DFT results

wurtzite AlN in P63mc, Sc on Al's site next to interstitial H, charge +1, Cs symmetry | HSE06 at r2SCAN's lattice | hydrogen–nitrogen bond distance in the defect center: 1.028 Å | H···A distance (A = nearest acceptor faced by the defect H, here N): 2.14 Å